{"formula": "amorphous InGaO_x (In/Ga = 2/1)", "case": "Ga atom (with a share of the trapped electrons; neighbours O at 1.87, 1.91 and 1.93 Å; nearest metal In at 2.93 Å; 1.49 Å from the defect) at an O vacancy (charge 0; the missing O was bonded to 1 In and 2 Ga; nearest metals Ga at 1.5 Å, In at 2.1 Å, Ga at 2.1 Å, In at 3.0 Å and In at 3.5 Å)", "xc": "r²SCAN", "remark": "not checked against measurements; a learned potential made the glass; with the core hole its sign may differ", "initial-state Ga 1s binding-energy shift (relative to its element's mean in the defect-free film) [eV]": 0.10, "initial-state Ga 1s binding-energy shift (relative to the same atom without the defect) [eV]": 0.30}